- α-cristobalite SiO2(101) surface with 4.9 single silanol groups per nm², band of the Si-O stretch of OH bonded to Hf and Si (one mode per cell) at the reacting site after the step O-HfBr3* + H2S → O-HfBr2(SH)* + HBr (earlier: HfBr4 binds at O-H and loses Br as HBr), slab model with a cell area of 1.6 nm²: rev-vdW-DF2 (remark: the product may have lower forms) mean length of the stretching bonds 1.691 Å